Calculated properties

A Zn atom (neighbours O at 1.96, 2.02, 2.08 and 2.10 Å; H at 1.97 Å; nearest metal Ga at 3.26 Å; 1.97 Å from the defect) at interstitial H (charge 0; as H on metal; nearest metals Zn at 1.8 Å, Zn at 2.0 Å, In at 2.3 Å, Ga at 2.7 Å and Ga at 3.1 Å) in a-InGaZnO$_{4}$ obtained at a quenching rate of 270 K ps⁻¹ was studied in HSE06 on r2SCAN geometries (remark: a learned potential made the glass; this form is never the stable one in HSE06), where its atomic s spin population ρ$_{s}$ in the PAW sphere equals -0.003 electrons, its l = 1 projected spin population in the atom's PAW augmentation sphere equals 0.001 electrons and its local d spin magnetization in the PAW sphere equals 0.023 electrons.

Within one-shot HSE06 on r2SCAN+rVV10 orbitals and geometries, a freestanding (100)-oriented tetragonal HfO$_{2}$ (P42/nmc) thin film with a thickness of 8 cation layers (indices based on a 3.6 × 3.6 × 5.2 Å unit cell, F substituted for 1 O per 37 Å² on each face, 2 F per O removed) (remark: this method missed its lab check; it may have no barrier to the lower form; only metastable; the k-mesh can miss a band edge) is found to have a bulk-referenced ionization potential on the side with the higher vacuum level of 9.98 eV and an ionization energy (IE) from the bulk VBM to the lower of the two faces' vacuum levels of 9.35 eV.

the three-pulse thermal ALD process for MoSi$_{2}$ with MoF$_{6}$ first, SiHCl$_{3}$ second and H$_{2}$ third on Si-terminated tetragonal MoSi$_{2}$(112) (doses: 10 Pa for 2 s then 100 Pa for 10 s then 100 Pa for 10 s, with 5 s purges) was studied in a mean-field microkinetic model on r2SCAN+rVV10//rev-vdW-DF2 (worse than guessing on published processes) (remark: this model missed its lab check; saturation is unsure, as dense layers rebuild the surface; no growth of MoSi2, with solid MoF3 favoured; that may be false, as this functional puts deposition too far uphill; not yet steady), where its net GPC (Mo, 200 °C) equals -0.0073 atoms/nm², its net GPC (Si, 200 °C) equals -0.017 atoms/nm², its net GPC (Mo, 300 °C) equals 0.014 atoms/nm² and its net GPC (Si, 300 °C) equals -0.0081 atoms/nm².

The etch step (*Si)GeH2(OH) + HCl(g) → *SiH + GeH2Cl(OH)(g) (HCl breaking the last Ge-Si back bond) on H-terminated Si(111) (one H per surface Si atom) (supercell cross-section 1.15 nm²) was studied in transition-state theory on RPBE//r2SCAN+rVV10 (remark: r2SCAN+rVV10 missed its lab check on barriers), where its log10 of the reaction rate per free site in s⁻¹ from the gas phase at 1 Torr and 25 °C equals -27.0, its log10 of the reaction rate per free site in s⁻¹ from the gas phase at 1 Torr and 250 °C equals -14.3 and its log10 of the reaction rate per free site in s⁻¹ from the gas phase at 1 Torr and 600 °C equals -7.4.

Within LDA, a 0°-aligned H-MoTe$_{2}$ bilayer undergoing interlayer slip from AbA BcB to AbA CaC (+4% in-plane biaxial strain, sites labeled bottom to top, uppercase for anions and lowercase for cations) (remark: not checked against measurements) is found to have a Frenkel-Kontorova shear soliton energy of 0.998 eV/nm, an E$_{DW}$ (tensile wall, FK model) of 1.620 eV/nm and a tensile domain wall width (Frenkel-Kontorova model) of 3.98 nm.

Within rev-vdW-DF2, O atom adsorbed on Mo(110) at a Br precoverage of 5.3 nm⁻² (cell cross-section 1.12 nm^2) (remark: this method missed its lab check on clean surfaces) is found to have a ΔE$_{form}$ (ref. H$_{2}$O(g) and H$_{2}$(g)) of -1.45 eV and a shift in adsorption energy vs. the clean surface (positive if weaker) of 0.38 eV.

Rh(CH2CHCH2)2 adsorbed on Rh(111) was studied in rev-vdW-DF2, where its Bader net charge Q$_{ads}$ equals -0.08 e, its work-function difference between the surface with and without the adsorbate, one adsorbate per 1.01 nm² equals -1.01 eV and its wavenumber of the stiffest harmonic adsorbate mode equals 3099 cm-1.

Within r²SCAN, the Sc adatom on Al-terminated C15 Al2Sc(111) (ideal cut, lowest-energy termination) (remark: not checked against measurements; uses lower magnetic states in which it wasn't relaxed) is found to have a HTST prefactor of 35 THz and an abs(ν$_{imag}$) at the saddle point of 1.3 THz.

An O atom (bonded to 1 Ga and 2 Zn; 3.79 Å from the defect) at interstitial H (charge -1; as a hydroxyl; nearest metals Zn at 2.4 Å, Zn at 2.5 Å, Ga at 2.5 Å, Ga at 2.8 Å and In at 3.2 Å) in amorphous 1:1:4 indium-gallium-zinc oxide was studied in r²SCAN (remark: such values missed their lab check; a learned potential made the glass; it may ionize in a larger cell; metals trap two of the electrons, and in HSE06 such forms are almost never as stable as charge +1; includes a lasting rearrangement of the glass), where its ¹⁷O quadrupolar coupling constant C_Q equals -4.01 MHz and its EFG asymmetry parameter η equals 0.82.

Within scalar-relativistic Hartree-Fock, the Be + Ca system (two neutral atoms in free space) (pair energy minus the sum of the isolated-atom energies, lowest state found) (remark: not checked against measurements) is found to have an E$_{int}$ at R = 0.7 Å of 104.1 eV, an E$_{int}$ at R = 0.8 Å of 68.77 eV, an E$_{int}$ at R = 0.9 Å of 45.30 eV, an E$_{int}$ at R = 1 Å of 30.29 eV, an E$_{int}$ at R = 1.1 Å of 20.86 eV and an E$_{int}$ at R = 1.2 Å of 14.90 eV.

formation of Ti(CH$_{3}$)Cl$_{2}$* and HCl* from Ti(CH$_{3}$)Cl$_{3}$* and H* on Al-terminated γ-TiAl(110) was studied in harmonic transition-state theory on r2SCAN+rVV10//rev-vdW-DF2 (remark: the same calculation in rev-vdW-DF2 missed its lab check on barriers; the energy of spin polarization is rev-vdW-DF2's; the slab's lower magnetic state isn't used), where its log10 of the forward reaction rate per site in s⁻¹ at unit coverages and 200 °C equals -10.6, its log10 of the forward reaction rate per site in s⁻¹ at unit coverages and 300 °C equals -6.2, its log10 of the forward reaction rate per site in s⁻¹ at unit coverages and 400 °C equals -3.1 and its base-10 logarithm of the per-site reverse rate constant in s⁻¹ at 300 °C and unit coverages equals 11.8.

Within LDA, a 2 QL α-In$_{2}$Se$_{3}$ film (AcBbA BcCaB from bottom to top, four-coordinate sides face to face) (vertical pressure P$_{z}$ = 0.5 GPa, site labels in bottom-up order, uppercase anions) (remark: not checked against measurements; a layer's own planes slip at some shifts, so it may keep its form only by symmetry) is found to have a valence band edge E$_{v}$ relative to the vacuum above the top surface of -6.489 eV and an E$_{CBM}$ − E$_{vac}$ (top side) of -6.012 eV.

Within PBEsol ΔSCF on HSE06 geometries, a Hf atom (bonded to 6 O at 2.10 to 2.52 Å and 1 Hf at 3.81 Å; 1.9 Å from the defect's centre; 1.4 Å into the monoclinic HfO2 from the interface) at an O vacancy (charge -1; spin moment 1 μB; 1.5 Å into the monoclinic HfO2 from the interface) in a stack of monoclinic-phase (001) HfO$_{2}$ on top of a-SiO$_{2}$ (remark: atoms' shifts narrowly missed their lab check; one small model of the interface; the frozen core made Hf's shifts 21% too large in test molecules) is found to have a Hf 4f core-level shift in the initial-state approximation, with respect to the same atom in the absence of the defect of -0.87 eV and a final-state relaxation contribution to the Hf 4f BE shift vs. the same atom with no defect of -0.81 eV.

Within r2SCAN+rVV10, one Ar atom in compacted amorphous SiO$_{2}$ (remark: not checked against measurements; the glass is a bond-switching model) is found to have an insertion energy at the most favorable site (from the gas phase, negative when bound, median across 5 cells) of 0.03 eV and a dissolution energy at the most favorable site including zero-point energy (referenced to the free gas, negative for binding, median across 5 cells) of 0.05 eV.

the gas-phase reaction [Be(OH)2]2 → 2 Be(OH)2 was studied in a collision-limit estimate on CCSD(T)//PBE0-D3(BJ) (remark: not checked against measurements), where its maximum possible log10 k∞ at 200 °C, k∞ in s⁻¹ equals -5.2, its maximum possible log10 k∞ at 300 °C, k∞ in s⁻¹ equals -0.9 and its maximum possible log10 k∞ at 400 °C, k∞ in s⁻¹ equals 2.0.

The removal of one surface atom as SiI4(g) on Si$_{0.5}$Ge$_{0.5}$(100)-(2×1) surface with one H on each dimer atom, after I has replaced 4.9 H per nm² (1.23 nm^2 surface supercell) was studied in HSE06//r2SCAN+rVV10 (remark: not checked against measurements; an upper bound; one random arrangement of the alloy), where its E$_{removal}$ (easiest site found, any ligands from the surface) equals 4.16 eV.

a 6-atom Ta cluster on Al(111) (lowest flat-lying form) was studied in r2SCAN+rVV10 (remark: the program warned about an electronic state), where its minimum Ta–Ta distance within the cluster equals 2.56 angstrom, its d$_{min}$ to surface Al equals 2.61 angstrom, its μ$_{spin}$(cluster), Hirshfeld equals 0.4 Bohr magnetons and its metal–support adhesion energy of the whole cluster, with the free cluster held in its adsorbed shape (positive if bound) equals 16.83 eV.

a freestanding ZrO$_{2}$ membrane with (011) faces and 8 cation layers, derived from the monoclinic P21/c polymorph (3 O replaced by NH on each surface per 38 Å² cell) was studied in one-shot HSE06 on r2SCAN+rVV10 orbitals and geometries (remark: not checked against measurements), where its surface energy (mean of both faces, relative to the crystal and free NH3 and H2O at 0 K) equals 2.67 J m⁻², its E$_{form}$ referenced to monoclinic P21/c bulk and free molecular NH$_{3}$ and H$_{2}$O at 0 K equals 789.2 meV per cation and its substitution energy relative to the clean slab, per O replaced by NH, with NH$_{3}$ as reactant and H$_{2}$O as by-product (negative if exothermic) equals 0.932 eV.

Within harmonic transition-state theory on optB88-vdW//rev-vdW-DF2, the reaction TaNF3* → TaF3* + N* on N-terminated ε-TaN(10-11) (remark: the same calculation in rev-vdW-DF2 missed its lab check on barriers) is found to have a log10 of the forward rate constant in s⁻¹ at 200 °C of -29.3, a log10 of the forward rate constant in s⁻¹ at 300 °C of -21.9, a log10 of the forward rate constant in s⁻¹ at 400 °C of -16.7 and a base-10 logarithm of the per-site reverse rate constant in s⁻¹ at 300 °C and unit coverages of -14.2.

the reaction IrF3* → IrF2* + F* on Ir(111) was studied in harmonic transition-state theory on rev-vdW-DF2 (remark: this method missed its lab check on barriers), where its log10 of the forward rate constant in s⁻¹ at 200 °C equals 7.6, its log10 of the forward rate constant in s⁻¹ at 300 °C equals 8.6, its log10 of the forward rate constant in s⁻¹ at 400 °C equals 9.3 and its base-10 logarithm of the per-site reverse rate constant in s⁻¹ at 300 °C and unit coverages equals 9.4.

Within r²SCAN, an In atom (bonded to 4 O and 1 H; to 5 O without the defect; 2.17 Å from the defect) at an O vacancy holding two H (charge +2; as one H on metal and a hydroxyl; the missing O was bonded to 2 In and 1 Ga; nearest metals Ga at 1.8 Å, In at 2.2 Å, In at 2.4 Å, Ga at 3.4 Å and Zn at 3.5 Å) in amorphous 3:1:2 indium-gallium-zinc oxide (remark: such values missed their lab check, which had only other elements; a learned potential made the glass) is found to have a ¹¹⁵In quadrupole coupling C_Q (eQV_zz/h) of 133 MHz and an EFG asymmetry parameter η of 0.89.

An isolated 3.1 nm thick (111) slab of cubic copper (space group Fm$\bar{3}$m) (15 atomic layers thick, top surface covered by an ordered nitrogen overlayer at 9 atoms nm⁻², T = 300 K, current ∥ [10$\bar{1}$], from atomic-sphere projections) was studied in r²SCAN (remark: the adsorbed layer is unstable against desorbing as molecules), where its relative contribution of atomic layer 12 from the top to the ballistic conductance equals 6.5 %, its relative contribution of atomic layer 13 from the top to the ballistic conductance equals 6.5 %, its relative contribution of atomic layer 14 from the top to the ballistic conductance equals 6.3 % and its relative contribution of atomic layer 15 from the top to the ballistic conductance equals 6.4 %.

the Na + Cs system (two neutral atoms in free space) (lowest state found, head-on (180° c.m. scattering), c.m. energies) was studied in scalar-relativistic r2SCAN (remark: not checked against measurements), where its internuclear separation at closest approach for E = 1 eV equals 2.499 angstrom, its internuclear separation at closest approach for E = 3 eV equals 2.130 angstrom, its internuclear separation at closest approach for E = 10 eV equals 1.734 angstrom, its internuclear separation at closest approach for E = 30 eV equals 1.380 angstrom, its internuclear separation at closest approach for E = 100 eV equals 1.023 angstrom and its internuclear separation at closest approach for E = 300 eV equals 0.772 angstrom.

the gas-phase dissociative ionization e⁻ + Sn(NH2) → Sn + NH2⁺ + 2 e⁻ was studied in ωB97M-V//ωB97X-D3(BJ) (remark: not checked against measurements; an atom's spin-orbit lowering may be too small), where its reaction threshold energy from thermochemistry at 0 K equals 14.13 eV.

the gas-phase dissociation AsCl2(NEt2) → AsCl2 + NEt2 was studied in r2SCAN-D4//ωB97X-D3(BJ) (remark: not checked against measurements), where its D_0 equals 2.30 eV.

Within ωB97M-V//ωB97X-D3(BJ), the breakup of free HOCO⁺ into the OH⁺ fragment ion and its neutral partner CO (parent molecule: hydroxyformyl radical) (remark: not checked against measurements) is found to have a dissociation energy at 0 K of 6.03 eV.

Within r²SCAN, an O atom (bonded to 3 Ga; 2.62 Å from the defect) at interstitial H (charge -1; as a hydroxyl; nearest metals Ga at 2.4 Å, Ga at 2.5 Å, Ga at 2.5 Å, Ga at 2.6 Å and Ga at 2.7 Å) in amorphous Ga$_{2}$O$_{3}$ (remark: not checked against measurements; a learned potential made the glass; metals trap two of the electrons, and in HSE06 such forms are almost never as stable as charge +1; includes a lasting rearrangement of the glass; without the cell's charged background, about 0.2 eV higher per unit of positive charge; with the core hole its sign may differ) is found to have an initial-state ΔBE(O 1s) vs. the O mean in the defect-free film of -0.14 eV and an initial-state O 1s core-level binding energy shift relative to the same atom in the defect-free structure of -0.40 eV.

Within PBE0-D3(BJ)//ωB97X-D3(BJ), the gas-phase dissociative electron attachment e⁻ + AlCl2(hfac) → AlCl(hfac)⁻ + Cl (hfac: hexafluoroacetylacetonato) (remark: not checked against measurements; a ground state's spin is unsure) is found to have a reaction threshold energy from thermochemistry at 0 K of 2.49 eV.

Substitutional sodium on the aluminum site ($\mathrm{Na_{Al}}$) in alpha-alumina (space group R$\bar{3}$c) was studied in DD-RSH-CAM, where its zero-phonon transition energy for electron capture by the q = -1 defect equals 7.10 eV, its relaxation energy E$_{rel}$ (electron capture, initial charge -1) equals 1.70 eV, its mean energy of the phonons coupled to electron capture by a center of charge -1 equals 85 meV, its Huang–Rhys factor (lower bound) for electron capture in the -1 charge state equals 20.0, its classical energy barrier to non-radiative electron capture by the defect in charge state -1 equals 4.28 eV and its emission maximum assuming radiative electron capture by a center of charge -1 equals 5.40 eV.

An O atom (bonded to 2 Ga and 1 Zn at 1.85 to 1.93 Å) in amorphous 1:1:2 indium-gallium-zinc oxide (no defects, quench #6) was studied in LAK on r2SCAN geometries (remark: such values missed their lab check; a learned potential made the glass), where its ¹⁷O quadrupolar coupling constant C_Q equals 5.26 MHz.

An O atom (neighbours In at 2.04 Å (which has 4 O), In at 2.06 Å (5 O), In at 2.09 Å (5 O); 2.54 Å from the defect) at an O vacancy (charge 0; the missing O was bonded to 2 In and 1 Ga; nearest metals Ga at 1.6 Å, In at 2.2 Å, In at 2.6 Å, Ga at 3.0 Å and In at 3.6 Å) in amorphous oxide of In and Ga in the atomic ratio 3:1 was studied in r²SCAN (remark: not checked against measurements; a learned potential made the glass; with the core hole its sign may differ), where its initial-state ΔBE(O 1s) vs. the O mean in the defect-free film equals 0.12 eV and its initial-state O 1s core-level binding energy shift relative to the same atom in the defect-free structure equals -0.39 eV.

an adsorbed Ta monomer on Ru(0001) with a complete H adlayer occupying the threefold fcc sites was studied in rev-vdW-DF2 (remark: the same calculation in r2SCAN+rVV10 missed its lab check on metal adatoms; the adatom is metastable, as it's lower once it enters or rearranges the surface), where its E$_{ad}$, free-atom reference (negative for exothermic adsorption) equals -5.964 eV.